Task: estimate the r²SCAN+rVV10 result for polar o-HfO$_{2}$ co-doped on the cation sublattice with Gd (12.5%) and Ta (12.5%) (cell relaxed to zero stress, single Hf$_{24}$Gd$_{4}$Ta$_{4}$O$_{64}$ SQS, all units switched together through Pbcm, oxygen penetrating the cation planes) (remark: not checked against measurements).
Answer: switching barrier E$_{b}$ 141.0 meV per formula unit, energy difference between the reversed and initial states at fixed dopant positions 0.6 meV per formula unit and ½ΔP on switching, c-axis component 67.5 μC/cm2

Task: estimate the r²SCAN+rVV10 result for wurtzite GaN with 2.08% Be on the cation sublattice and 2.08% O on the anion sublattice (stress-free, single Ga$_{47}$BeN$_{47}$O special quasirandom structure, collective polarization reversal through the hexagonal-BN-like intermediate) (remark: not checked against measurements).
Answer: switching barrier E$_{b}$ 477.4 meV per formula unit, energy difference between the reversed and initial states at fixed dopant positions 0.0 meV per formula unit and ½ΔP on switching, c-axis component 133.8 μC/cm2

Q: What does LDA give for polar orthorhombic (Pca21) ZrO2 with Sn on 3.12% of the cation sites and uncompensated vacancies on 1.56% of the O sites (stress-free, one quasi-random Zr31SnO63 cell, uniform polarization reversal with oxygen crossing the cation planes, through Pbcm) (remark: not checked against measurements)?
A: The switching barrier E$_{b}$ is 121.7 meV per formula unit, the energy difference between the reversed and initial states at fixed dopant positions is -0.1 meV per formula unit and the ½ΔP on switching, c-axis component is 65.6 μC/cm2.

Q: What does r2SCAN give for the polar Pca2₁ phase of HfO$_{2}$ with 6.25 cat.% Cd and compensating vacancies on 3.12% of O sites (fully relaxed, one Hf$_{30}$Cd$_{2}$O$_{62}$ SQS, uniform switching through the tetragonal P4_2/nmc structure) (remark: not checked against measurements; the tetragonal structure is distorted)?
A: The switching barrier E$_{b}$ is 57.2 meV per formula unit, the energy difference between the reversed and initial states at fixed dopant positions is 30.8 meV per formula unit and the ½ΔP on switching, c-axis component is 44.5 μC/cm2.

Task: estimate the r²SCAN+rVV10 result for the polar Pca2₁ phase of Hf$_{0.5}$Zr$_{0.5}$O$_{2}$ with 6.25 cat.% Gd and compensating vacancies on 1.56% of O sites ((111) film with ε$_{xx}$ = ε$_{yy}$ = +2% in the film plane, one Hf$_{15}$Zr$_{15}$Gd$_{2}$O$_{63}$ SQS supercell, all polar units switched together via the tetragonal phase) (remark: not checked against measurements; the tetragonal structure is distorted).
Answer: switching barrier E$_{b}$ 35.3 meV per formula unit, energy difference between the reversed and initial states at fixed dopant positions 14.9 meV per formula unit, ½ΔP on switching, c-axis component 43.2 μC/cm2 and out-of-plane P$_{s}$ 24.5 μC/cm2

Q: What does r²SCAN+rVV10 give for the polar Pca2₁ phase of Hf$_{0.5}$Zr$_{0.5}$O$_{2}$ with 3.12 cat.% Ce (fully relaxed, one Zr$_{16}$Hf$_{15}$CeO$_{64}$ SQS, uniform switching through the tetragonal P4_2/nmc structure) (remark: not checked against measurements)?
A: The switching barrier E$_{b}$ is 55.3 meV per formula unit, the energy difference between the reversed and initial states at fixed dopant positions is 0.1 meV per formula unit and the ½ΔP on switching, c-axis component is 52.7 μC/cm2.

Task: estimate the PBEsol result for polar o-HfO$_{2}$ co-doped on the cation sublattice with In (3.12%) and Ta (3.12%) (cell relaxed to zero stress, single Hf$_{30}$InTaO$_{64}$ SQS, all units switched together through Pbcm, oxygen penetrating the cation planes) (remark: not checked against measurements).
Answer: switching barrier E$_{b}$ 165.4 meV per formula unit, energy difference between the reversed and initial states at fixed dopant positions -0.1 meV per formula unit and ½ΔP on switching, c-axis component 68.0 μC/cm2

Task: estimate the r²SCAN+rVV10 result for charge-compensated Mo-doped polar orthorhombic ZrO$_{2}$ (Pca2_1) with Mo on 12.5% and vacancies on 6.25% of the cation sites (cell relaxed to zero stress, single Zr$_{26}$Mo$_{4}$O$_{64}$ SQS, all units switched together through Pbcm, oxygen penetrating the cation planes) (remark: not checked against measurements).
Answer: switching barrier E$_{b}$ 137.2 meV per formula unit, energy difference between the reversed and initial states at fixed dopant positions -5.7 meV per formula unit and ½ΔP on switching, c-axis component 82.7 μC/cm2